Within DFT-r2SCAN, 119Sn Mössbauer spectroscopy of ZrNiSn (#186) is found to have a Sn IS vs. CaSnO3 or SnO2 of 1.52 mm/s, a quadrupole splitting ΔEQ of Sn of -0.64 mm/s, an electric field gradient Vzz at Sn of 7.78 ×10²¹ V/m² and an asymmetry parameter of the electric field gradient at Sn of 0.00.

119Sn Mössbauer spectroscopy of Ca7SnGe2N2 (#65) was studied in DFT-r2SCAN, where its Sn IS vs. CaSnO3 or SnO2 equals 1.70 mm/s, its quadrupole splitting ΔEQ of Sn equals 0.21 mm/s, its electric field gradient Vzz at Sn equals -2.52 ×10²¹ V/m² and its asymmetry parameter of the electric field gradient at Sn equals 0.33.

The 119Sn Mössbauer spectrum of La2SnP (Cmcm) was studied in r2SCAN+rVV10, where its Sn IS vs. CaSnO3 or SnO2 equals 1.99 mm/s, its quadrupole splitting ΔEQ of Sn equals 1.63 mm/s, its electric field gradient Vzz at Sn equals -19.7 ×10²¹ V/m² and its asymmetry parameter of the electric field gradient at Sn equals 0.01.

119Sn Mössbauer spectroscopy of Pd3GaSn2 (#63) was studied in DFT-r2SCAN, where its Sn IS vs. CaSnO3 or SnO2 equals 1.97 mm/s, its quadrupole splitting ΔEQ of Sn equals 0.65 mm/s, its electric field gradient Vzz at Sn equals -7.06 ×10²¹ V/m² and its asymmetry parameter of the electric field gradient at Sn equals 0.80.